DFT results

| Crystal | Space group | Method | Result |
|---|---|---|---|
| AgSrBaGe₃ | Fmmm, #69 | r2SCAN | 44 component of the elastic stiffness tensor in Voigt notation 24.3 GPa; 55 component of the elastic stiffness tensor in Voigt notation 44.3 GPa; 66 component of the elastic stiffness tensor in Voigt notation 31.3 GPa |
| boron diselenide | P2₁/c, #14 | r²SCAN+rVV10 | enthalpy of formation -0.17 eV/atom |
| strontium tin oxide | R3̄, #148 | r²SCAN shifted to the HSE06 gap | ordinary index no at 589 nm (E ⊥ c) 1.88; n (E ∥ c, λ = 589 nm) 1.85 |
| VNa₆I₈ | Fm3̄m, #225 | r²SCAN+U+rVV10 | enthalpy of formation -1.32 eV/atom |